O at an interstitial site in amorphous In-Zn oxide (In:Zn = 1:1 at. ratio), at a site where it rests at charge 0 as a peroxide ion, with O bonded to Zn at 1.97 Å, In at 2.33 Å, In at 2.40 Å, and O bonded to In at 2.17 Å, Zn at 2.35 Å, In at 2.38 Å, Fermi level at the conduction band minimum, against ½O2 | r2SCAN meta-GGA (remark: a learned potential made the glass; not checked against measurements, and a related check on crystals missed; one site in one model) | formation energy of the defect in the 0 charge state 0.67 eV | formation energy of the defect in the -2 charge state -0.01 eV
bare Ru(0001), reaction Ru(EtCp)(NC4H4) → C11H12NRu* + H* (by C-H scission; Ru(EtCp)(NC4H4) = (ethylcyclopentadienyl)(pyrrolyl)ruthenium), 1.01 nm² cell | r2SCAN+rVV10 (remark: not checked against measurements) | reaction energy from the separated reactants to the adsorbed products -4.10 eV
fragmentation of gaseous WCl3⁺ to WCl2⁺ and a neutral Cl atom | ωB97M-V//ωB97X-D3(BJ) (remark: not checked against measurements; a ground state's spin is unsure) | 0 K dissociation energy 4.19 eV
gas-phase reaction RhO2 → Rh + O2 | CCSD(T)//PBE0-D3(BJ) (remark: the same calculation in ωB97M-V missed its lab check on main-group barriers; the saddle lies below the separated products; a large T1 diagnostic; the program warned about an electronic state) | activation enthalpy at 298 K (one step) 364.4 kJ mol⁻¹